compound & system & method & remark & result \\
\hline
hydroxyl-terminated α-Al$_2$O$_3$(0001), 15.3 bridging OH per nm² & reaction O-H* + Si2Cl6 → O-Si(SiCl3)Cl2* + HCl (first ligand exchange; SiCl3 = trichlorosilyl), 1.37 nm² cell & transition-state theory on HSE06-D3(BJ)//r2SCAN+rVV10 & r2SCAN+rVV10 missed its lab check on barriers; a more strongly bound state lies off this path & log10 of the surface reaction rate constant in s⁻¹, starting from the adsorbed state, at 100 °C 1.9; log10 of the surface reaction rate constant in s⁻¹, starting from the adsorbed state, at 200 °C 4.1; log10 of the surface reaction rate constant in s⁻¹, starting from the adsorbed state, at 300 °C 5.5; log10 of the surface reaction rate constant in s⁻¹, starting from the adsorbed state, at 400 °C 6.5 \\
Si0.5Ge0.5(100)-(2×1), with one H on each dimer atom & etch step (*Ge)2GeF2 + HF(g) + H2O(g) → (*Ge)GeF3 + *GeH + H2O(g) (HF breaking the Ge-Ge back bond, with H2O as the proton's relay; once the site has reacted with 1 HF), 1.22 nm² cell & transition-state theory on r2SCAN+rVV10 & this method missed its lab check on barriers; one random arrangement of the alloy & log10 of the surface reaction rate constant in s⁻¹ at 25 °C, from the adsorbed state -15.0; log10 of the surface reaction rate constant in s⁻¹ at 250 °C, from the adsorbed state -3.4; log10 of the surface reaction rate constant in s⁻¹ at 600 °C, from the adsorbed state 2.8 \\
bare (0001) surface of β-Si$_3$N$_4$ & etch step *NH + HBr(g) → Br (on 1 Si) + *NH-H (HBr splitting its H-Br bond; once the site has reacted with 1 HBr), 1.50 nm² cell & transition-state theory on RPBE//r2SCAN+rVV10 & not checked against measurements; the surface is metastable, as it has a lower form & log10 k (k in s⁻¹, reaction from the adsorbed state, 25 °C) 11.1; log10 k (k in s⁻¹, reaction from the adsorbed state, 250 °C) 11.9 \\
stepped 4H-SiC(0001) surface with bilayer steps, H-terminated except at the reaction site & reaction CH3* + H* → CH4(g) (recombinative desorption) at an atom of a step's edge and the lower terrace's nearest (C-CH3 and Si-H), 2.62 nm² cell & transition-state theory on RPBE//r2SCAN+rVV10 & r2SCAN+rVV10 missed its lab check on barriers; a state with two lone dangling bonds may have a lower, spin-polarized form & log10[k(1100 °C)/s⁻¹] 5.1; log10[k(1350 °C)/s⁻¹] 6.8; log10[k(1600 °C)/s⁻¹] 8.1 \\
amorphous SiO$_2$ surface bearing 4.1 OH groups per nm² & reaction O-H* + O-HfBr3* → (O)2HfBr2* + HBr (later ligand exchange; following O-H* + HfBr4 → O-HfBr3* + HBr; the grafted Hf is bonded to one O and one OH of the surface), 1.45 nm² cell & transition-state theory on RPBE//r2SCAN+rVV10 & r2SCAN+rVV10 missed its lab check on barriers; one patch of a glass that a learned potential made; the products lie above the transition state & log10[k(100 °C)/s⁻¹] 4.2; log10[k(200 °C)/s⁻¹] 6.1; log10[k(300 °C)/s⁻¹] 7.4; log10[k(400 °C)/s⁻¹] 8.2 \\
Si(110):H & reaction H* + H* → H2(g) (recombinative desorption) at two top atoms that surface each other across a trough (Si-H and Si-H), 1.25 nm² cell & transition-state theory on rev-vdW-DF2//r2SCAN+rVV10 & r2SCAN+rVV10 missed its lab check on barriers & log10[k(400 °C)/s⁻¹] -2.5; log10[k(600 °C)/s⁻¹] 1.5; log10[k(800 °C)/s⁻¹] 4.0; log10[k(1000 °C)/s⁻¹] 5.7 \\
AlN(0001)-2x2 (clean, with Al adatoms) & reaction H2O(g) → OH* + H* (dissociative adsorption; OH goes to the Al rest atom and H to the Al adatom) at an adatom and the nearest rest atom (bare Al and bare Al), 1.00 nm² cell & transition-state theory on r2SCAN+rVV10 & this method missed its lab check on barriers & base-10 logarithm of the forward reaction rate constant (s⁻¹) from the adsorbed complex at 1100 °C 12.5 \\
otherwise clean Ge(001)-2×1 & reaction Cl* + H* → HCl(g) (recombinative desorption) at neighbouring atoms of two dimers in one row (Ge-Cl and Sn-H), 2.56 nm² cell & transition-state theory on HSE06-D3(BJ)//r2SCAN+rVV10 & r2SCAN+rVV10 missed its lab check on barriers; the products lie above the transition state & log10[k(300 °C)/s⁻¹] 3.0; log10[k(400 °C)/s⁻¹] 4.5; log10[k(500 °C)/s⁻¹] 5.6 \\
hydroxylated monoclinic HfO$_2$(-111) with 2.3 terminal and 2.3 bridging OH/nm² & reaction O-H* + SiMe3Cl → O-SiMe3* + HCl (first ligand exchange), 1.31 nm² cell & transition-state theory on rev-vdW-DF2//r2SCAN+rVV10 & r2SCAN+rVV10 missed its lab check on barriers; a lower path may exist; the saddle may be that of another motion & log10(k/s⁻¹) from an intermediate at 100 °C 0.4; log10(k/s⁻¹) from an intermediate at 200 °C 3.1; log10(k/s⁻¹) from an intermediate at 300 °C 4.8; log10(k/s⁻¹) from an intermediate at 400 °C 6.0 \\
Mo(110) with a terrace F density of 3.6 per nm² & etch step *MoF + *F → MoF2(g) (the Mo is an adatom, and takes F from the terrace), 1.12 nm² cell & transition-state theory on RPBE//r2SCAN+rVV10 & not checked against measurements; a higher saddle may lie on the way; the products lie above the transition state & lg(k/s⁻¹) for passage over the barrier at 25 °C -2.0; lg(k/s⁻¹) for passage over the barrier at 250 °C 4.1; lg(k/s⁻¹) for passage over the barrier at 600 °C 7.4 \\
2×1-reconstructed Si(001), otherwise H-terminated & reaction Ge2H6(g) → GeH3* + GeH3* (dissociative adsorption; GeH3 goes to the Ga atom and GeH3 to the Si atom) at the two atoms of one dimer (bare Si and bare Ga), 2.36 nm² cell & transition-state theory on r2SCAN+rVV10 & this method missed its lab check on barriers & log10 of the surface reaction rate constant in s⁻¹, starting from the adsorbed state, at 800 °C 10.0; log10 of the surface reaction rate constant in s⁻¹, starting from the adsorbed state, at 1000 °C 10.5 \\
H/GaN(0001), with the reaction site excluded from the H coverage & reaction AlCH3(g) + NH2* → NH(AlH(CH3))* (insertion in a surface bond) at a surface Ga atom, H on three top atoms in four, a neighbouring Ga bears H, 1.05 nm² cell & transition-state theory on rev-vdW-DF2//r2SCAN+rVV10 & not checked against measurements; a higher saddle may lie on the way; the surface rearranged as it relaxed & log10 of the surface reaction rate constant in s⁻¹, starting from the adsorbed state, at 700 °C 4.1; log10 of the surface reaction rate constant in s⁻¹, starting from the adsorbed state, at 900 °C 5.6; log10 of the surface reaction rate constant in s⁻¹, starting from the adsorbed state, at 1100 °C 6.7 \\